Calculated properties

Formula & Symmetry & System & Functional & Remark & Substitution energy [eV] \\
\hline
indium(III) fluoride & R-3c & Ga_In defect, substituted fraction x = 1/8 & r²SCAN & - & -0.24 \\
SnCu2Ag & P-6m2 & Cd_Sn defect, substituted fraction x = 1/8 & r²SCAN & - & 0.19 \\
AlGa5Sb6 & P3m1 & Si_Ga defect (site 4 of 5), substituted fraction x = 1/15 & r²SCAN & doubtful & 1.47 \\
B4N3P & Cm & Si_B defect (next to 2 N), substituted fraction x = 1/16 & PBE & - & 4.73 \\
Si5Ge3 & P-43m & N_Si defect (next to 3 Ge and 1 Si), substituted fraction x = 1/20 & LDA & doubtful & 1.27 \\
GST-124 & R3m & I_Te defect (next to 3 Sb), substituted fraction x = 1/16 & r²SCAN & - & 0.30 \\
LaCu2In & Fm-3m & Pd substituting for Cu, 1 in 16 & PBEsol & - & -0.73 \\
WHfN2 & P-6m2 & O_N defect, substituted fraction x = 1/18 & WC & doubtful: it includes the strain energy of another functional's geometry & -0.12 \\
C14 zirconium dialuminide & - & Cd_Al defect (site 1 of 2), substituted fraction x = 1/24 & PBEsol & - & 0.71 \\
VZrF6 & I4/mmm & Mo_V defect, substituted fraction x = 1/4 & PBEsol & - & 4.01 \\
CuSnO2 & P4mm & Cd_Cu defect, substituted fraction x = 1/8 & PBE+rVV10L & doubtful: it includes the strain energy of another functional's geometry & -1.05 \\
In4SbAs3 & P-43m & Sn_Sb defect, substituted fraction x = 1/4 & PBEsol & doubtful & 0.81 \\
milotaite (PdSbSe) & - & S_Se defect, substituted fraction x = 1/8 & PBEsol & - & 0.02 \\
Ta5Zr2C7 & P-1 & W_Ta defect (site 1 of 3), substituted fraction x = 1/10 & PBEsol & - & 1.67 \\
GaAl2In3N6 & Cm & As_N defect (site 4 of 4), substituted fraction x = 1/24 & PET-OMat-S+D3(BJ) (machine-learned potential) & - & 3.51 \\
InAlPSb & Pmm2 & Si substituting for P, 1 in 8 & r2SCAN+D3(BJ) & doubtful: it includes the strain energy of another functional's geometry & 1.60 \\
SnK2GeSb2 & P3m1 & Bi_Sn defect (site 1 of 2), substituted fraction x = 1/8 & optB86b-vdW & doubtful: it includes the strain energy of another functional's geometry & 0.63 \\
Nb5C2N3 & P-6m2 & Si_C defect, substituted fraction x = 1/8 & PBEsol & - & 3.05 \\
AlGa2As3 & Cm & Se_As defect (next to 1 Al and 3 Ga), 1-in-15 doping, with -1% equibiaxial strain parallel to (001) & PBEsol & - & 0.37 \\
Heusler InAg2Li & - & Lu_Ag defect, substituted fraction x = 1/16 & PBE & doubtful & 0.48 \\
Al2GaN3 & P3m1 & Cd_Ga defect, substituted fraction x = 1/4 & PBEsol & - & 3.99 \\
In2ScYN4 & R3m & Ba_Y defect, substituted fraction x = 1/4 & LDA & doubtful: it includes the strain energy of another functional's geometry & 5.80 \\
Zn4CdMgO6 & Pmm2 & Cu_Zn defect (site 2 of 2), substituted fraction x = 1/8 & PBEsol & - & 2.48 \\
Zn2CdS2Te & P3m1 & Cl_S defect (site 1 of 4), substituted fraction x = 1/12 & PBE+D4 & doubtful: it includes the strain energy of another functional's geometry & 0.88 \\
MoWSe4 & P-1 & Bi_Mo defect, substituted fraction x = 1/4 & PBE+D3(BJ) & - & 5.25 \\
Al3Ru2 & I4/mmm & Ge_Al defect (next to 9 Al and 5 Ru), substituted fraction x = 1/15 & optB88-vdW & doubtful: it includes the strain energy of another functional's geometry & 0.68 \\
α-Si3N4 & P31c & O substituting for N (site 4 of 4), 1 in 16 & PBE & doubtful: it includes the strain energy of another functional's geometry & 1.26 \\
NbTa5N3 & Cm & S_N defect (site 2 of 2), substituted fraction x = 1/9 & r²SCAN & doubtful: it includes the strain energy of another functional's geometry & 3.67 \\
WNbTe4 & P-6m2 & Bi_Te defect (next to 3 Nb), substituted fraction x = 1/16 & PET-OMat-S (machine-learned potential) & doubtful: it includes the strain energy of another functional's geometry & 1.42 \\
Mo2S3Se & P-3m1 & Te_Se defect, substituted fraction x = 1/6 & PBE+D3(BJ) & - & 0.81 \\
Cd2GeSiO6 & R3 & Ga substituting for Si, 1 in 4 & r²SCAN & - & 4.53 \\
YB2C2 & P4/mbm & Sc_Y defect, substituted fraction x = 1/8 & rev-vdW-DF2 & doubtful: it includes the strain energy of another functional's geometry & 0.50 \\